Computed values

At the PET-OMAD-S (machine-learned potential) level, In2GeSTe2 in P3m1 shows a bulk modulus B_0 of 52 GPa.